Within r²SCAN, AsC3Hf4 (space group P6_3/mmc) is found to have a single-crystal elastic constant C11 of 391 GPa, a single-crystal elastic constant C12 of 104 GPa, a single-crystal elastic constant C13 of 125 GPa, a single-crystal elastic constant C33 of 393 GPa and a single-crystal elastic constant C44 of 172 GPa.
nickel fluoride (NiF2) (space group Pbcn) was studied in r2SCAN+U, where its mean Ni spin magnetic moment including the spin polarization it induces equals 2 Bohr magnetons.
barium palladium silver germanide (Ba2Pd4AgGe3) (space group P-4m2) was studied in r²SCAN, where its bulk modulus B equals 84 GPa.
Within r2SCAN+rVV10, C13H8ClCuN5O (space group P2_1/m) is found to have a first-neighbor distance r(C–H) of 1.08 Å, a first-neighbor distance r(C–O) of 1.23 Å, a first-neighbor distance r(C–N) of 1.30 Å, a first-neighbor distance r(Cu–N) of 1.90 Å and a first-neighbor distance r(Cu–Cl) of 2.23 Å.
Within r²SCAN, potassium barium actinium oxide (KBa2AcO4) (space group P2/m) is found to have an electron density-of-states effective mass of 0.71 mₑ, an effective conduction band density of states (300 K) of 1.5e+19 cm⁻³, a ΔE to next CB of 1.51 eV, an effective hole mass of 1.2 mₑ, a valence band DOS mass of 3.0 mₑ and a VB effective density of states at 300 K of 1.3e+20 cm⁻³.
titanium ruthenium germanide (Ti4Ru5Ge) (space group P4/mmm) was studied in r²SCAN, where its per-atom electron population of the occupied Ge(4p) states equals 2.7 and its Ge 4p-band center vs. EF (occupied states) equals -4.93 eV.
intermetallic RuPd2Pt2 (space group R-3m) was studied in r²SCAN, where its reflectance at 450 nm equals 72 %, its reflectance at 550 nm equals 75 %, its reflectance at 633 nm equals 79 % and its reflectance at 650 nm equals 79 %.
Within r²SCAN, CaGe2O7Pu (space group C2) is found to have a formation energy per atom of -2.58 eV per atom.
Cs2NaErF6 (space group Fm-3m) was studied in r²SCAN, where its first-neighbor distance r(Er–F) equals 2.15 Å, its first-neighbor distance r(Na–F) equals 2.34 Å and its first-neighbor distance r(Cs–F) equals 3.18 Å.
Within r2SCAN shifted to the HSE06 gap, BrH5Sr3 (space group Cmcm) is found to have a refractive index along the a axis at 589 nm of 1.97, a refractive index for 589 nm light polarised parallel to the b-axis of 1.97 and a RI at 589 nm (along c) of 1.98.
C2H10K4N2OPbSe4 (space group P-1) was studied in r2SCAN+rVV10, where its formation energy per atom equals -0.66 eV per atom.
Within r²SCAN, barium rhodium oxide (BaRhO2) (space group Cmcm) is found to have a partial DOS of Ba 5d states at EF per eV and Ba atom of 0.027, a partial DOS of Rh 4d states at EF per eV and Rh atom of 0.55 and a partial DOS of O 2p states at EF per eV and O atom of 0.14.